First-principles data

r2SCAN+rVV10//rev-vdW-DF2 predicts that the SiClI3 adsorbate on the Si termination of hexagonal MoSi2(10-11) (remark: the same calculation in rev-vdW-DF2 missed its lab check on binding energies) has an adsorption Gibbs free energy ΔG_ads(T, p) at T = 200 °C and p = 10 Pa, harmonic approximation of 0.64 eV, an adsorption Gibbs free energy ΔG_ads(T, p) at T = 300 °C and p = 10 Pa, harmonic approximation of 0.91 eV and an adsorption Gibbs free energy ΔG_ads(T, p) at T = 400 °C and p = 10 Pa, harmonic approximation of 1.18 eV. RPBE//rev-vdW-DF2 predicts that CH2CNH adsorbed at the (011) face of IrSi with Si termination (axis convention b < a < c) (remark: the same calculation in rev-vdW-DF2 missed its lab check on binding energies) has an adsorption Gibbs free energy ΔG_ads(T, p) at T = 200 °C and p = 10 Pa, harmonic approximation of -0.16 eV, an adsorption Gibbs free energy ΔG_ads(T, p) at T = 300 °C and p = 10 Pa, harmonic approximation of 0.14 eV and an adsorption Gibbs free energy ΔG_ads(T, p) at T = 400 °C and p = 10 Pa, harmonic approximation of 0.43 eV. RPBE//rev-vdW-DF2 gives HCp adsorbed on the rhodium (211) surface (remark: the same calculation in rev-vdW-DF2 missed its lab check on binding energies) an adsorption Gibbs free energy ΔG_ads(T, p) at T = 200 °C and p = 10 Pa, harmonic approximation of -0.16 eV, an adsorption Gibbs free energy ΔG_ads(T, p) at T = 300 °C and p = 10 Pa, harmonic approximation of 0.12 eV and an adsorption Gibbs free energy ΔG_ads(T, p) at T = 400 °C and p = 10 Pa, harmonic approximation of 0.39 eV. rev-vdW-DF2 predicts that AlH(N(CH3)2)2 adsorbed on Al-terminated Al3Ti(110) (remark: this method missed its lab check on binding energies) has an adsorption Gibbs free energy ΔG_ads(T, p) at T = 200 °C and p = 10 Pa, harmonic approximation of -1.25 eV, an adsorption Gibbs free energy ΔG_ads(T, p) at T = 300 °C and p = 10 Pa, harmonic approximation of -0.93 eV and an adsorption Gibbs free energy ΔG_ads(T, p) at T = 400 °C and p = 10 Pa, harmonic approximation of -0.62 eV.